DFT results

formula	space group	theory	onset of direct absorption at 1 per μm [eV]	computed onset above band gap [eV]	onset of direct absorption at 10 per μm [eV]	direct absorption at 589 nm [per μm]	efficiency of an ideal solar cell 0.5 μm thick by direct absorption [%]
Rb2Sr(CO3)2	R-3m	r²SCAN shifted to the HSE06 gap	7.47	1.52	7.80	0.00	0.0
Y4AgBiS8 (yttrium silver bismuth sulfide)	R3m	r²SCAN+rVV10 shifted to the HSE06 gap	2.99	0.20	3.37	0.00	4.5
RbNaAgH3 (rubidium sodium silver hydride)	P2_1/m	r²SCAN shifted to the HSE06 gap	3.73	0.31	3.77	0.00	0.4
BiScCl6 (bismuth scandium chloride)	C2	r²SCAN shifted to the HSE06 gap + spin-orbit coupling	4.19	0.04	4.19	0.00	0.0